Within rev-vdW-DF2, iPrOH adsorbed on W(110), with half a layer of O in threefold hollows (2×1) (coverage 0.88 per nm², intact) is found to have a shortest O-W bond length between adsorbate and surface of 2.22 Å.
Within r2SCAN+rVV10, benzaldehyde adsorbed on bare monoclinic WO3(001) (coverage 0.92 per nm², intact) is found to have a shortest O-W bond length between adsorbate and surface of 2.24 Å, a largest C-C bond length change, adsorbed minus free molecule of -0.030 Å, a largest change in C-O bond length on adsorption of 0.027 Å and a largest change in C-H bond length on adsorption of -0.016 Å.